Simulation summary

Task: estimate the PBEsol result for ZrY2P3 (P-3m1, no. 164).
Answer: density of states N(E) averaged over approximately EF ± 0.2 eV 0.281 states/eV per atom

Q: What does PBEsol+SOC give for Mn2TaP2 (I4/mmm, no. 139) (in the unit cell of ZrMn2P2)?
A: The density of states N(E) averaged over approximately EF ± 0.2 eV is 0.986 states/eV per atom.

Q: What does vdW-DF-cx give for In3AlN2As2 (Cm)?
A: The density of states N(E) averaged over approximately EF ± 0.2 eV is 0.051 states/eV per atom.

Q: What does HSE12 give for Hg3CoTi4 (P4/mmm, no. 123) (in the unit cell of Ti4CoZn3)?
A: The density of states N(E) averaged over approximately EF ± 0.2 eV is 0.591 states/eV per atom.

Q: What does LDA (VWN) give for delta′-Ti2N (I41/amd)?
A: The density of states N(E) averaged over approximately EF ± 0.2 eV is 0.435 states/eV per atom.

Task: estimate the rSCAN result for Zn2SeTe (Pmmn).
Answer: density of states N(E) averaged over approximately EF ± 0.2 eV 0.250 states/eV per atom

Task: estimate the HSE06 result for Ga2Cu3Pt3 (Pmmm, no. 47) (in the unit cell of Ag3Cu3Ga2).
Answer: density of states N(E) averaged over approximately EF ± 0.2 eV 0.219 states/eV per atom, Voigt–Reuss–Hill shear modulus 39.08 GPa, Young's modulus (Voigt–Reuss–Hill average) 104.5 GPa, Hill-averaged Poisson ratio 0.337, polycrystalline longitudinal elastic wave velocity vl 3.539 km/s and transverse elastic wave velocity in the polycrystal 1.756 km/s

Q: What does r2SCAN give for Al5CoNbTi3 (P4mm, no. 99) (uniaxially strained by -3% along [001], zero transverse strain)?
A: The density of states N(E) averaged over approximately EF ± 0.2 eV is 0.710 states/eV per atom.